Calculated properties

According to PW91, L10 NiCu in P4/mmm has a mean atomic volume of 11.3 Å³/atom.